Computed values

InGaAl2As2Sb2 [Cc] by DFT (PBEsol) (remark: doubtful: it includes the strain energy of another functional's geometry) => energy relative to the Fmm2 ordering -4.312 meV atom⁻¹
SnZn2SeTe2 [P-3m1] by PET-OMat-S (machine-learned potential) => lowest zone-center optical phonon frequency (negative if imaginary) -66.39 cm^-1